Calculated properties

NaNdO2 in I41/amd by r²SCAN (remark: 4f moments left out) => net spin moment 0.00 μB per atom
Li2CoAs in P4/nmm, No. 129 by r²SCAN => net spin moment 0.00 μB per atom